DFT results

compound & symmetry & system & theory & work function Φ [eV] \\
\hline
MnRhAs & P$\bar{6}$2m & (0001) facet, Mn$_3$As-terminated, with Rh$_3$As$_2$ beneath & r2SCAN & 3.9 \\
MgRh$_4$ & I4/m & (101) facet, Mg-terminated, with Rh beneath & r2SCAN & 3.6 \\
Rh3P2 & P-4m2 & (100) surface, ending in half a plane of RhP over Rh2P & r2SCAN & 4.6 \\
Sc$_3$O & P6$_3$/mcm & (0001) facet, O-terminated, with 3 Sc beneath & r2SCAN & 3.7 \\